Calculated properties

According to r2SCAN+rVV10//rev-vdW-DF2, the HCOOH* → HCOO* + H* step on ruthenium(0001) carrying 3.1 preadsorbed N,N'-dimethylacetamidinate (Me-amd) ligands per nm² (1.59 nm² cell, Me-amd: N,N'-dimethylacetamidinate) (remark: not checked against measurements) has a reaction energy relative to isolated adsorbed species, without coadsorbate interactions of -1.46 eV.
At the HSE06-D3(BJ)//r2SCAN+rVV10 level, the reaction HfCl3* + F* + HCl(g) → HfCl4* + HF(g) at a top Hf atom (originally bonded to 6 F; already out on the surface, 6.3 Å from its lattice site) on fluorine-terminated m-HfO2(-111) with a F surface density of 18.3 nm⁻² (in a rebuilt form of the surface, 1.31 nm² cell) (remark: not checked against measurements; a state may be metastable; includes a rearrangement of the surface; the surface has many rebuilt forms, and lower ones may exist; the surface is metastable, as it has a lower form) shows an energy change on ligand uptake of 0.36 eV.
According to DFT-PBEsol, the band of the Al-C stretch of CH3 bonded to Al and Mo (mixed with the Mo-C stretch of CH3 bonded to Al and Mo; one mode per cell) at the reacting site after the step AlHMe2 → AlMe2* + H* on bare Mo(110) (1.1 nm² cell) (remark: the product may have lower forms) has an average bond length for the stretching mode of 2.098 Å.
At the r2SCAN-D4//ωB97X-D3(BJ) level, the gas-phase ligand exchange Al(CH3CH(CH3)O)(CH3)2 + SiCl(CH3)3 → Al(CH3)2Cl + Si(CH3)3(OCH(CH3)2) (remark: not checked against measurements) shows an enthalpic barrier at 298 K from infinitely separated reactants along the singlet reaction path of -14.5 kJ mol⁻¹.
At the RPBE//rev-vdW-DF2 level, the reaction Ru(acac)3* → Ru(CH3C(O)CC(CH3)O)(acac)2* + H* on Al-terminated RuAl(100) precovered with 1.9 CH3CH(CH2)CH3 per nm² (1.61 nm² cell, acac: acetylacetonate) (remark: any barrier to entering the layer is left out) shows a transition-state energy referenced to the vapour-phase reactant of 2.32 eV.
According to B2GP-PLYP-D3(BJ)//ωB97X-D3(BJ), the gas-phase dissociative ionization e⁻ + Pt(C2Me2)(CO)2 → Pt(C2Me2)(CO) + CO⁺ + 2 e⁻ (C2Me2: 2-butyne) (remark: not checked against measurements) has a reaction threshold energy from thermochemistry at 0 K of 15.39 eV.
At the collision theory for hard spheres 5 Å across level, vapor-phase SiHCl insertion into a bond of MoCl4 producing Mo(SiHCl2)Cl3 (remark: not checked against measurements; no saddle was found, and the real rate may be far lower; may be far slower at low pressure) shows an upper-bound log₁₀[k∞(100 °C)/(cm³ molec⁻¹ s⁻¹)] of -9.5, an upper-bound log₁₀[k∞(200 °C)/(cm³ molec⁻¹ s⁻¹)] of -9.5, an upper-bound log₁₀[k∞(300 °C)/(cm³ molec⁻¹ s⁻¹)] of -9.4 and an upper-bound log₁₀[k∞(400 °C)/(cm³ molec⁻¹ s⁻¹)] of -9.4.
At the PBEsol on r2SCAN+rVV10 geometries level, a Pca2_1 ZrO2 (101) slab in vacuum (8 cation layers) (polar axis c, with 1 NH3 taken up on each face per 37 Å² cell) (remark: not checked against measurements; includes the effect of the field from its faces' net charge; the bare film is only metastable; it may have no barrier to the lower form; only metastable) shows a mean NH3 uptake energy per molecule, relative to the adsorbate-free film (negative if downhill) of -1.362 eV.
At the PBEsol ΔSCF on r2SCAN+rVV10 geometries level, a Cl atom (bonded to Ta, and to Si of the surface) of intact adsorbed TaCl5 on pristine Si0.5Ge0.5(100) with buckled dimers in a p(2×2) arrangement (coverage 0.82 per nm²) (remark: not checked against measurements; one random arrangement of the alloy; partly dissociated, with a bond stretched by over 18%) shows a Cl 2p3/2 core-level shift vs. the mean of the 5 Cl atoms bonded to Ta in gas-phase TaCl5 of -1.79 eV.
At the DFT (r2SCAN) level, an O atom (bonded to 4 Zn; 2.67 Å from the defect) at interstitial H (charge -1; as H on metal; nearest metals Zn at 1.7 Å, Zn at 1.7 Å, Zn at 1.7 Å, Zn at 3.3 Å and Zn at 3.4 Å) in a-InZnO (In:Zn = 1:5) (remark: such values missed their lab check; a learned potential made the glass; usually not the lowest form at this charge; the sign means little, as η is near 1) shows a ¹⁷O quadrupolar coupling constant C_Q of -2.93 MHz and an electric field gradient asymmetry parameter of 0.90.
At the RPBE//rev-vdW-DF2 level, SiH2Cl2* dissociation into SiHCl2* + H* on ScSi(010) (Sc/Si termination, c < a < b setting) (remark: a much lower path may exist; it probably has a faster way to split; DFT didn't follow the whole path; a reactant or product has no intact minimum) shows an intrinsic activation energy of the surface step, from the adsorbed reactant of 1.63 eV and a transition-state energy referenced to the vapour-phase reactant of 0.06 eV.
At the LAK on r2SCAN geometries level, an O atom (bonded to 1 Ga and 3 Zn; 3.87 Å from the defect) at an O vacancy (charge +2; the missing O was bonded to 1 Ga and 2 Zn; nearest metals Zn at 2.3 Å, Zn at 2.6 Å, Ga at 2.9 Å, Zn at 3.1 Å and Zn at 3.1 Å) in a-GaZnO (Ga:Zn = 1:2) (remark: such values missed their lab check; a learned potential made the glass; the sign means little, as η is near 1) shows a ¹⁷O quadrupolar coupling constant C_Q of 3.15 MHz.
According to optB86b-vdW on r2SCAN geometries, Bi migration by the vacancy mechanism in ZrC in Fm-3m (on C's site, paired with a vacancy of C) (remark: not checked against measurements; activation energies built on it missed their lab check) has an Em (3D) of 3.63 eV and an energy of the highest solute–vacancy exchange transition state above the lowest-energy solute–vacancy pair of 2.72 eV.
At the HISS level, a P vacancy near the interface between HfO2 and In-terminated InP(001) (2.0 Å into the InP from interface 2, the lower cation-terminated (001) face of InP against HfO2, at a site bonded to 4 In) (remark: one site in one model; includes a wider rearrangement of the stack; the same calculation in HSE06 missed its lab check) shows a trap energy ET − EV for the +1/0 transition, with respect to the InP valence band of 1.35 eV and a trap energy ET − EV for the 0/-1 transition, with respect to the InP valence band of 1.45 eV.
At the r2SCAN ΔSCF on r2SCAN+rVV10 geometries level, an O atom (bonded to C and Si; one of 2 alike) of intact adsorbed (3-aminopropyl)triethoxysilane on am-Al2O3 with a surface OH concentration of 7.2 per nm² (coverage 0.45 per nm²) (remark: its lab check passed, but had no case like this; one small patch, and a learned potential made the glass; the surface is metastable, as it has a lower form) shows a binding energy Eb of the oxygen 1s level with respect to the vacuum level of the surface without adsorbates (calibrated to one measured line) of 537.31 eV, an EB(O 1s) − EB(substrate O 1s) of 1.28 eV, an O 1s core-level shift excluding final-state screening, relative to the same line of the substrate of 0.77 eV and a final-state relaxation term in BE(O 1s) − BE(substrate O 1s) of 0.51 eV.
At the ωB97X-V level, the reactant complex of the gas-phase ligand exchange NiH(tmeda)Cl + BH3 → NiH2(tmeda) + BH2Cl (triplet; tmeda: tetramethylethylenediamine) shows a length of the additional Ni-B bond between the two reactants of 2.02 Å, a Mayer bond order of the extra nickel–boron bond connecting the two reactant fragments of 0.51, a length of the additional Ni-H bond between the two reactants of 1.94 Å, a Mayer bond order of the extra nickel–hydrogen bond connecting the two reactant fragments of 0.19, a length of the additional H-B bond between the two reactants of 1.27 Å and a Mayer bond order of the extra hydrogen–boron bond connecting the two reactant fragments of 0.72.
According to dielectric-dependent range-separated hybrid r2SCAN, an adatom of Sn on free-standing monolayer 2H-MoTe2 (remark: a charge is only barely stable; such values missed their lab check) has a (+2/+1) thermodynamic transition level above the valence band edge of 0.12 eV, a (+2/+1) thermodynamic transition level below the conduction band edge of 1.79 eV and an ε(+2/+1) − E_vac of -5.28 eV.
According to DFT (r2SCAN), an interstitial Ir atom in low-density a-SiO2 (charge +2, Fermi level at mid-gap, mean over cells' lowest sites) (remark: not checked against measurements; the glass is a bond-switching model) has a heat of solution relative to bulk Ir of 8.06 eV and a solution energy relative to a free Ir atom of 0.95 eV.
According to DFT (r2SCAN), an O atom (neighbours In at 2.17 Å (which has 6 O), In at 2.18 Å (4 O), In at 2.21 Å (6 O), In at 2.25 Å (5 O); 2.41 Å from the defect) at an O vacancy (charge 0; the missing O was bonded to 4 In; nearest metals In at 1.9 Å, In at 1.9 Å, In at 2.3 Å, In at 2.4 Å and In at 3.8 Å) in a-InZnO (In:Zn = 5:1) (remark: not checked against measurements; a learned potential made the glass; it may ionize in a larger cell; with the core hole its sign may differ) has an O 1s binding energy shift in the initial-state approximation, relative to the O mean in the pristine film of 0.62 eV and a change in the atom's initial-state O 1s binding energy on introducing the defect of 0.41 eV.
At the G0W0@ωB97X-D3(BJ)//ωB97X-D3(BJ) level, gaseous AsMe2(OtBu) (name: (tert-butoxy)dimethylarsine) shows an IE of occupied level 13, numbered from the top with degenerate levels merged of 17.3 eV and an IE of occupied level 14, numbered from the top with degenerate levels merged of 19.0 eV.
According to DFT (r2SCAN), the bound Cl–vacancy pair, with the vacancy on the Ti site, in cubic titanium carbide in Fm-3m (Cl next to 5 Ti and 6 C, host C displaced off the lattice sites) (remark: rough, from a coarse k-mesh) has an Ω_rel of 6.7 Å³.
According to rev-vdW-DF2, the reaction NiCp(NO)* → Ni(cyclo[CCHCHCHCH])(NO)* + H* on Al-terminated NiAl(100) (remark: this method puts whole depositions too far uphill; an adsorbate's ring lies on the surface, and has nearly left its metal) has a reaction energy relative to isolated adsorbed species, without coadsorbate interactions of -0.27 eV.
At the RPBE level, a Cr monomer at a close-packed step on Cu(100) (remark: the same calculation in r2SCAN+rVV10 missed its lab check on barriers) shows a hop barrier on the terrace at the top of the step of 0.370 eV, a step-edge diffusion barrier (hopping along the step's foot) of 0.233 eV, an Ea for step descent by hopping (initial state at the upper step edge) of 0.643 eV, a Schwoebel barrier for hopping over the step edge (descent saddle less terrace saddle) of 0.327 eV, an Eex for descent of the step (from the upper edge) of 0.505 eV and an ESB for descent by exchange (descent transition state relative to terrace transition state) of 0.190 eV.
At the transition-state theory on r2SCAN+rVV10 level, one HF molecule in amorphous GeS2 (at one cell's bottleneck, in a ring of 8 Ge and 8 S atoms, centred 2.41 Å from the nearest atom of the undisturbed glass, closest contact H to S 1.97 Å) (remark: not checked against measurements; a learned potential made the glass; may hold only below about 10^4 Pa; uncertain by an order of magnitude or more; a real film may be far more permeable) shows a common logarithm of that cell's permeation coefficient in mol/(m s Pa) for a dilute gas at 25 °C of -14.9.
According to r2SCAN+rVV10, the reaction W-O + HCl → W-Cl + H-O of one molecule with one W-O bond in amorphous-phase WO3 (at one 1.93 Å bond picked as typical, with the attacked W bonded to 6 O, and the leaving O to 2 W at an angle of 109° to the bond, before the molecule comes) (remark: a learned potential made the glass; its cells are open ones, with large voids) has a net charge on the attacked W by Bader partitioning of 3.07 e and a Bader charge on the leaving O atom of -1.04 e.
At the DFT (r2SCAN) level, O_i point defect near the interface of a-HfO2 on a-InGa3Zn2O8 (0.3 Å into the amorphous InGa3Zn2O8 from interface 1, bonded to 1 O + 2 Zn at charge +1, bonded to 2 Hf + 2 Zn at charge -2, Fermi level at the VBM of amorphous InGa3Zn2O8, against O2 molecules) (remark: one site in one model; not checked against measurements) shows an E^f (q = 0) of 0.48 eV.
At the DFT (r2SCAN) level, Cd diffusing by the vacancy mechanism in cubic AlOs in Pm-3m (on Os's site, paired with a vacancy of Os, rich limits set by the pure elements or spontaneous vacancies, ignoring other compounds) (remark: this method missed its lab check; an upper bound; diffusion in real samples may be far faster) shows an activation energy of diffusion with equilibrium vacancies, Os-rich of 4.25 eV and an activation energy of diffusion with equilibrium vacancies, Al-rich of 3.36 eV.
According to RPBE on rescaled r2SCAN geometries, a free-standing 1.1 nm thick (110) film of Os2Al3 in I4/mmm (5 atomic layers, 300 K, current along [1-1-1]) (remark: not checked against measurements) has a ballistic-limit G/W (chemical potential shift Δμ = -0.2 eV) of 6.27 G₀/nm, a ballistic-limit G/W (chemical potential shift Δμ = -0.1 eV) of 7.05 G₀/nm, a ballistic-limit G/W (chemical potential shift Δμ = +0.1 eV) of 5.74 G₀/nm and a ballistic-limit G/W (chemical potential shift Δμ = +0.2 eV) of 4.94 G₀/nm.
At the r2SCAN+rVV10 level, the ligand transfer F* + AlH(CH3)2 → H* + AlF(CH3)2, which hands H to a top Hf atom (originally bonded to 6 F) on HfF4 (100) (1.52 nm² cell) shows a r(H-Hf) at the TS, bond formed of 1.86 Å, a r(Al-F) at the TS, bond formed of 1.78 Å, an aluminum-hydrogen distance in the transition-state geometry, for the bond that breaks of 2.50 Å, a fluorine-hafnium distance in the transition-state geometry, for the bond that breaks of 2.12 Å and a lower bound on the imaginary frequency of the first-order saddle point of 132 cm^-1.
According to r2SCAN-D4/SMD//B3LYP-D4, the splitting of the Ge-Ge bond by aqueous F⁻ in the GeH2(GeH3)-GeH3 cluster representing germanium (2 further explicit waters, etchant at 1 mol/L, direct path with no adduct) (remark: this method missed its lab check; no saddle was found, so a constrained structure stands in for it; in ωB97M-V/SMD it lies below a neighboring minimum, so is no barrier from that side) has a G_rel of the first TS (Ge-F forming, Ge-Ge breaking) at 25 °C, referenced to the free reactants of 123.8 kJ mol⁻¹.
According to rev-vdW-DF2, the reaction Si3H8* → SiH3SiHSiH3* + H* on Si-terminated Mo3Si(110) precovered with 3.0 CO per nm² (1.35 nm² cell) (remark: this method missed its lab check on clean surfaces' barriers) has a transition-state energy referenced to the vapour-phase reactant of -1.69 eV and a transition-state energy relative to that on the clean surface, both referenced to the gas phase of 0.04 eV.
At the DFT-PBEsol level, the band of the symmetric Hf-O stretch of OH bonded to two Hf (one mode per cell) at the reacting site after the step O-H* + MoOCl4 → O-MoOCl3* + HCl on hydroxyl-terminated monoclinic HfO2(-111) with 2.3 terminal and 2.3 bridged OH per nm² (1.3 nm² cell) (remark: other bonds also changed, which the equation doesn't show; the product may have lower forms) shows an average bond length for the stretching mode of 2.116 Å.